crystal & space group & functional & result \\
\hline
hexagonal Al3CuHf3Si2 & P-62m & r²SCAN & interband contribution to ε2 at 0.5 eV 70; interband contribution to ε2 at 0.75 eV 63; interband contribution to ε2 at 1 eV 42; interband contribution to ε2 at 1.25 eV 31; interband contribution to ε2 at 1.5 eV 27; interband contribution to ε2 at 2 eV 25 \\
monoclinic Cu3Ca2Si & Cm & r²SCAN & interband contribution to ε2 at 3 eV 9.0; interband contribution to ε2 at 5 eV 5.5 \\
tetragonal Al4Ga3AuCa2 & P-4m2 & r²SCAN & interband contribution to ε2 at 3 eV 23; interband contribution to ε2 at 5 eV 5.7 \\
hexagonal Ir3YGe2 & P6/mmm & r²SCAN & interband contribution to ε2 at 0.5 eV 48; interband contribution to ε2 at 0.75 eV 28; interband contribution to ε2 at 1 eV 16; interband contribution to ε2 at 1.25 eV 13; interband contribution to ε2 at 1.5 eV 14; interband contribution to ε2 at 2 eV 22 \\
Y2Ni2Rh5Zn & P4/mbm & r²SCAN & interband contribution to ε2 at 0.5 eV 120; interband contribution to ε2 at 0.75 eV 80; interband contribution to ε2 at 1 eV 60; interband contribution to ε2 at 1.25 eV 46; interband contribution to ε2 at 1.5 eV 34; interband contribution to ε2 at 2 eV 21 \\
hexagonal Sn2In3PtCa3 & P-62m & r²SCAN & interband contribution to ε2 at 3 eV 13; interband contribution to ε2 at 5 eV 5.9 \\
CuAl2-type NiTa2 & - & r²SCAN & interband contribution to ε2 at 0.5 eV 64; interband contribution to ε2 at 0.75 eV 60; interband contribution to ε2 at 1 eV 48; interband contribution to ε2 at 1.25 eV 40; interband contribution to ε2 at 1.5 eV 36; interband contribution to ε2 at 2 eV 25 \\
orthorhombic AgBa2Si3 & Fmmm & r²SCAN & interband contribution to ε2 at 3 eV 13; interband contribution to ε2 at 5 eV 7.2 \\
tetragonal Sn3Ni4Ca2Ge & P-4m2 & r²SCAN & interband contribution to ε2 at 0.5 eV 99; interband contribution to ε2 at 0.75 eV 48; interband contribution to ε2 at 1 eV 29; interband contribution to ε2 at 1.25 eV 23; interband contribution to ε2 at 1.5 eV 15; interband contribution to ε2 at 2 eV 9.4 \\
monoclinic BiAg2AsTe4 & P2/m & r2SCAN+rVV10 & interband contribution to ε2 at 0.5 eV 4.8; interband contribution to ε2 at 0.75 eV 2.8; interband contribution to ε2 at 1 eV 7.2; interband contribution to ε2 at 1.25 eV 26; interband contribution to ε2 at 1.5 eV 70; interband contribution to ε2 at 2 eV 71 \\
cubic NiMg3Ba & Pm-3m & r²SCAN & interband contribution to ε2 at 3 eV 13; interband contribution to ε2 at 5 eV 3.4 \\
BaAu3As3 & Pm-3n & r2SCAN+rVV10 & interband contribution to ε2 at 3 eV 9.3; interband contribution to ε2 at 5 eV 5.7 \\
Ir4Sn3Ge & Pm & r²SCAN & interband contribution to ε2 at 0.5 eV 28; interband contribution to ε2 at 0.75 eV 22; interband contribution to ε2 at 1 eV 25; interband contribution to ε2 at 1.25 eV 23; interband contribution to ε2 at 1.5 eV 22; interband contribution to ε2 at 2 eV 17 \\
tetragonal ZnNi3Mn2 & P4/mmm & r²SCAN & interband contribution to ε2 at 3 eV 12; interband contribution to ε2 at 5 eV 7.3 \\
hexagonal GaZnHf & P63/mmc & r²SCAN & interband contribution to ε2 at 3 eV 15; interband contribution to ε2 at 5 eV 13 \\
monoclinic AuPd8Sc2 & C2/m & r²SCAN & interband contribution to ε2 at 3 eV 14; interband contribution to ε2 at 5 eV 7.2 \\